compound	space group	case	functional	result
Mg2ZnAl	No. 194	-	DFT-HSE06	N(E) within ~0.2 eV of E_F 0.263 states/eV per atom
AuPd4NiSn2	No. 38	-	DFT (LDA)	N(E) within ~0.2 eV of E_F 0.457 states/eV per atom
Y5Ga4	No. 12	-	DFT-PBEsol	N(E) within ~0.2 eV of E_F 0.740 states/eV per atom
NiPtPdSi3	No. 99	at 20 gigapascals	DFT-r2SCAN	N(E) within ~0.2 eV of E_F 0.233 states/eV per atom
AsS2	No. 164	-	DFT-PBEsol	N(E) within ~0.2 eV of E_F 0.444 states/eV per atom
Ge2HgS2Te	No. 164	-	AM05	N(E) within ~0.2 eV of E_F 0.088 states/eV per atom
ScMnNS	No. 123	-	DFT (LDA)	N(E) within ~0.2 eV of E_F 0.482 states/eV per atom; mean magnitude of the group velocity on the Fermi surface 5.072 10⁵ m/s; spin polarization around the Fermi energy -38.65 %; max. atomic spin moment m_s 2.934 μ_B
Ti2W7	No. 164	-	DFT-PBEsol	N(E) within ~0.2 eV of E_F 0.727 states/eV per atom
CuSn3O4	No. 99	-	DFT (LDA)	N(E) within ~0.2 eV of E_F 0.218 states/eV per atom
TiMoN2	No. 194	-	AM05	N(E) within ~0.2 eV of E_F 0.429 states/eV per atom
LaAl2	Fd-3m	on the lattice of GdAl2	revTPSS	N(E) within ~0.2 eV of E_F 0.593 states/eV per atom
gamma-Cu3Sn	-	-	AM05	N(E) within ~0.2 eV of E_F 0.210 states/eV per atom; mean magnitude of the group velocity on the Fermi surface 12.44 10⁵ m/s